Calculated properties

With r²SCAN, we obtain for SnCGeSi$_5$ (Pmm2, no. 25) (+6.75% shear deformation between [001] and [010]) (remark: without LO-TO splitting) a maximum zone-center phonon frequency (no LO-TO splitting) of 683 cm^-1.
Calculations on NaScGeO$_4$ (I-4, no. 82) with GGA-PBEsol (remark: doubtful) yield a hole effective mass m$_h$* harmonically averaged over directions of 4.536 m_e.